CHGNet 0.3.0+D3(BJ) (machine-learned potential) predicts that an ultrathin sheet of trigonal GeSSe (P3m1, no. 156) (1 layer) has a cleavage energy of 0.40 J m⁻².
DFT (PBEsol) predicts that the (001) surface plane of stishovite (silicon dioxide) (P4$_{2}$/mnm, no. 136) (4.0 Å film) has a CBM depth below vacuum of 4.89 eV. As measured, SiO2 (amorphous) has an electron affinity of 0.9 eV (300 K, approximate).
DFT (PBEsol) gives a neutral carbon-on-silicon antisite ($\mathrm{C_{Si}}$) (next to 2 C) in tetragonal Si$_{4}$C$_{3}$Ge (P$\bar{4}$m2, no. 115) (32-atom cell) a maximum displacement of a host atom from its unrelaxed position of 0.494 Å.
DFT (r2SCAN) predicts that trigonal chromium molybdenum tungsten nitride Cr$_{4}$MoW$_{3}$N$_{8}$ (P$\bar{3}$m1, no. 164) (remark: doubtful) has a DOS within ~0.4 eV of E$_{F}$ of 0.630 states/eV per atom.
MACE-MPA-0 (machine-learned potential) gives monoclinic Ge$_{2}$BiSbTe$_{5}$ (Cm, no. 8) a formation energy from the elements of -0.12 eV/atom.
revPBE+D3(BJ) predicts that w-indium(III) nitride(11$\bar{2}$0) (3.6 Å film) has a VBM depth below vacuum of 5.40 eV.
DFT (PBE) gives t-zirconium dioxide(100) (7.1 Å film) a CBM depth below vacuum of 2.24 eV. Measurements on ZrO2 (phase not stated) find an electron affinity of 2.5 eV.
DFT (PBE) gives tetragonal yttrium scandium indium nitride Y$_{2}$Sc$_{2}$InN$_{5}$(110) (I4/mmm, no. 139) (7.1 Å film) a VBM depth below vacuum of 3.50 eV.